With r²SCAN+rVV10, we obtain for Co2PdNb4Se12 (C2/m) a formation energy of -0.8 eV/atom.
Calculations on Ca2PdIn3 (Cm, no. 8) with DFT-r2SCAN yield a formation energy of -0.7 eV/atom.
Experimentally, Cu3Sb (phase not stated) has a formation enthalpy of -2.5 kcal/mol, or -0.0271 eV/atom (298 K). Calculations on ε-tricopper antimonide with DFT-r2SCAN yield a formation energy of 0.1 eV/atom.
With DFT-r2SCAN, we obtain for Mg4TiN4 (P-1) a formation energy of -1.2 eV/atom.
With HSE06+D3, we obtain for Zn4Te3Se (P-43m, no. 215) a formation energy of -0.6 eV/atom.
Calculations on YWN2 (Pnma, no. 62) with DFT-r2SCAN yield a formation energy of -1.3 eV/atom.
With r²SCAN+U, we obtain for Ca2CrO4 (Pnma) a formation energy of -2.9 eV/atom.
Calculations on Cu2MgSiS4 (Pmn21) with DFT-HSE06 yield a formation energy of -0.9 eV/atom.
Calculations on WFe3Ni12 (P4/mmm) with DFT-r2SCAN yield a formation energy of -0.1 eV/atom.
With DFT-r2SCAN, we obtain for Nb36PtGa17C18 (P-6m2, no. 187) a formation energy of -0.6 eV/atom.
Calculations on Pt6CuSn (Fm-3m) with DFT-r2SCAN yield a formation energy of -0.2 eV/atom.
With DFT-HSE06, we obtain for Ca(SCN)2 (C2/c) a formation energy of -0.4 eV/atom.